First-principles data

1. wurtzite SiC, N substituting for C (N_C), 1 in every 24 substituted: PBEsol (remark: doubtful) net spin magnetic moment per cell 0.394 μB, maximum spin magnetic moment on a single atom 0.002 μB
2. Mg2CdZn3S6 (No. 156), neutral Mg-on-Zn antisite (Mg_Zn) (site 1 of 3), 36-atom simulation cell, with respect to the elemental phases: PBE+D3 (remark: doubtful: it includes the strain energy of another functional's geometry) formation enthalpy -1.10 eV